Calculated properties

r²SCAN gives orthorhombic BaCa6Mg6 (space group Immm, #71) an electron occupation of the 5p subshell per barium atom of 6.0 and an occupied Ba 5p band centre relative to EF of -14.41 eV.

r²SCAN predicts that orthorhombic B2MnV2 (space group Immm, #71) has a V 3d partial density of states at the Fermi level per eV per V atom of 0.70, a Mn 3d partial density of states at the Fermi level per eV per Mn atom of 0.91 and a B 2p partial density of states at the Fermi level per eV per B atom of 0.082.

r²SCAN predicts that monoclinic STe3Ti3 (space group P2_1/m, #11) has a Js of 0.072 T and a degree of spin polarisation at the Fermi energy of 25 %.

r²SCAN predicts that Y6ZnS4 (space group Cmcm) has an absorptive part of the interband relative permittivity at 3 eV of 5.6 and an absorptive part of the interband relative permittivity at 5 eV of 4.5.

r²SCAN gives monoclinic ordered Cs2Cd0.5Zn0.5Pb (space group C2/m, #12) an electron effective mass me* along the b direction of 0.37 m_e, an electron mass in a direction 2° away from the perpendicular to the b–c plane of 0.45 m_e and an electron effective mass along a direction 2° from [001] of 0.58 m_e.

r²SCAN predicts that orthorhombic CuGa4RhSc2 (space group Amm2, #38) has a second-order elastic constant C11 of 166 GPa, a second-order elastic constant C12 of 108 GPa, a second-order elastic constant C13 of 71.4 GPa, a second-order elastic constant C22 of 198 GPa, a second-order elastic constant C23 of 70.1 GPa and a second-order elastic constant C33 of 201 GPa.

r²SCAN predicts that monoclinic AgCuLa (space group C2/m, #12) has a second-order elastic constant C44 of 27.6 GPa, a second-order elastic constant C55 of 18.0 GPa, a second-order elastic constant C66 of 24.8 GPa, a second-order elastic constant C15 of 4.3 GPa, a second-order elastic constant C25 of 6.6 GPa and a second-order elastic constant C35 of -2.1 GPa.

r2SCAN+rVV10 predicts that triclinic CrGe2La6Se14 (space group P1, #1) has an electron occupation of the 5d subshell per lanthanum atom of 1.8, an electron occupation of the 4f subshell per lanthanum atom of 0.2, an occupied La 4f band center relative to the valence band maximum of -2.44 eV, an electron occupation of the 3d subshell per chromium atom of 4.7, an occupied Cr 3d band center relative to the valence band maximum of -2.01 eV and an electron occupation of the 4s subshell per germanium atom of 1.3.

r2SCAN+rVV10 gives monoclinic IrLa4RhSe2 (space group P2/m, #10) an electronic density of states at the Fermi level N(EF) of 0.63 per eV per atom.

r²SCAN gives monoclinic Ag2AuNpO6 (space group C2/m, #12) an electron effective mass mn* (density of states) of 3.3 m_e, an effective conduction band density of states (300 K) of 1.5e+20 per cm³, an energy of the next conduction band above the lowest one of 0.05 eV, a mh* of 2.3 m_e, a hole DOS mass mdh of 2.6 m_e and a valence band effective density of states Nv at 300 K of 1e+20 per cm³.

r2SCAN shifted to the HSE06 gap predicts that orthorhombic KLiWO4·H2O (space group Pbca, #61) has a direct absorption edge (α = 1 μm⁻¹) of 6.83 eV, a computed energy difference ΔE (absorption onset minus band gap) of 0.03 eV, a direct absorption edge (α = 10 μm⁻¹) of 6.90 eV, a direct optical absorption coefficient α at λ = 589 nm of 0.00 per μm and an ideal PCE at 0.5 μm absorber thickness (direct transitions only) of 0.0 %.

HSE06 gives orthorhombic CuHO5PbV (space group Pnma, #62) a largest absolute integrated magnetization in any Cu atomic sphere of 0.76 μ_B.

r2SCAN+rVV10 gives monoclinic Cs2S3U (space group C2/m, #12) a computed direct band gap of 0.73 eV and a computed SOC-corrected band gap of 0.54 eV.

r²SCAN predicts that triclinic F8IrNa2Pd (space group P-1, #2) has a spin splitting between the valence band edges of 0.01 eV and an opposite-spin CBM relative to the overall CBM of 0.98 eV.

r²SCAN predicts that MgAu2Sn (space group Cmcm) has a bulk resistivity times mean free path along the axis where the product is largest of 15.7 ×10⁻¹⁶ Ω m².

r²SCAN gives tetragonal Nd2O5Os (space group I4/m, #87) an electron effective mass mn* (density of states) of 4.8 m_e, an effective conduction band density of states (300 K) of 2.6e+20 per cm³, an E(next same-spin CB) − E(lowest CB) of 0.39 eV, a mh* of 5.3 m_e, a hole DOS mass mdh of 7.2 m_e and a valence band effective density of states Nv at 300 K of 4.9e+20 per cm³.

r2SCAN+U gives orthorhombic La3MoO7 (space group Cmcm, #63) an antiferromagnetic ordering temperature of 4.4 K, a TMF of 8.0 K, a Weiss temperature θW of -4.2 K, a spin wave (SW) bandwidth WSW of 4.5 meV, a maximum magnon velocity of 1.9 km s⁻¹ and a slowest magnon speed of 1.1 km s⁻¹.

r2SCAN shifted to the HSE06 gap predicts that BaZnF4 (space group Cmc21) has a static index of refraction (electronic only) of 1.52, an ion-clamped dielectric constant of 2.31, a refractive index at a wavelength of 589 nm of 1.53, a birefringence Δn at long wavelengths of 0.017, a birefringence at 589 nm of 0.017 and an Abbe value of 93. In experiments on it, the refractive index is 1.5214 (at 589 nm, greatest principal value).

r²SCAN predicts that monoclinic CuGe2Ti2 (space group C2/m, #12) has an unscreened Drude plasma energy of 2.89 eV, a minimum Drude plasma frequency over polarization directions of 2.55 eV, a first (lowest) plasmon energy of 17.55 eV, an αs (opaque sample) of 47 %, a T_vis of a 10 nm film of 26 % and a spectral extent of optical hyperbolicity of 0.00 eV.

r²SCAN gives Ba2PbYbO6 (space group P-1) a formation energy relative to the convex hull of 19 meV atom⁻¹, a cohesive energy of 5.01 eV per atom, a ρ_calc of 8.01 g cm⁻³ and a formation energy with SOC of -2.414 eV per atom.

r2SCAN+rVV10 gives monoclinic C4H6O2N2 (space group Pc, #7) an average volume of carbon atoms by Bader partitioning of 7.4 Å^3, an average volume of hydrogen atoms by Bader partitioning of 4.7 Å^3, an average volume of oxygen atoms by Bader partitioning of 16.4 Å^3 and an average volume of nitrogen atoms by Bader partitioning of 17.2 Å^3.

r²SCAN gives orthorhombic CrV5 (space group Cmmm, #65) a mean atomic spin moment of chromium including its induced spin density of 1.22 μ_B.

r2SCAN shifted to the HSE06 gap gives cubic GaIrTiZn (space group F-43m, #216) a direct optical absorption coefficient α at λ = 589 nm of 57 per μm and an ideal PCE at 0.5 μm absorber thickness (direct transitions only) of 16.0 %.

r2SCAN+rVV10 gives rhombohedral In3Pb2S8Sb (space group R3m, #160) a computed direct band gap of 1.86 eV and a computed SOC-corrected band gap of 1.06 eV.

r²SCAN gives orthorhombic GeNbTa (space group Fmmm, #69) an absorptive part of the interband relative permittivity at 3 eV of 16 and an absorptive part of the interband relative permittivity at 5 eV of 11.

r²SCAN gives monoclinic F4O2Rb2Ru (space group C2/m, #12) a first-neighbor distance r(Ru–O) of 1.71 Å, a first-neighbor distance r(Ru–F) of 1.98 Å and a first-neighbor distance r(Rb–F) of 2.94 Å.

r²SCAN predicts that tetragonal As4F13Rb (space group I-4, #82) has an average volume of rubidium atoms by Bader partitioning of 26.8 Å^3, an average volume of arsenic atoms by Bader partitioning of 14.8 Å^3 and an average volume of fluorine atoms by Bader partitioning of 15.3 Å^3.

r²SCAN gives monoclinic CsRh5S8 (space group C2/m, #12) an avg. Bader charge (Cs) of 0.83 e, an avg. Bader charge (Rh) of 0.61 e and an avg. Bader charge (S) of -0.48 e.

r²SCAN gives hexagonal Bi2InZr6 (space group P-62m, #189) an E_f of -0.39 eV per atom.

r²SCAN predicts that rhombohedral AcRu2U (space group R-3m, #166) has an electron occupation of the 6d subshell per actinium atom of 1.9, an occupied Ac 6d band centre relative to EF of -1.61 eV, an electron occupation of the 5f subshell per actinium atom of 0.3, an occupied Ac 5f band centre relative to EF of -1.74 eV, an electron occupation of the 6d subshell per uranium atom of 3.1 and an occupied U 6d band centre relative to EF of -2.98 eV.

r2SCAN + SOC gives orthorhombic NiP2Rb2 (space group Cmcm, #63) a hole-band spin splitting of 0.00 meV, a valence-band spin-splitting coefficient α of 0.00 eV Å, an energy separation of the spin-split conduction bands of 0.00 meV and a spin-splitting coefficient α for conduction electrons of 0.00 eV Å.

r²SCAN predicts that tetragonal Fe3Rh4Sc (space group P4/mmm, #123) has a bulk modulus K of 192 GPa.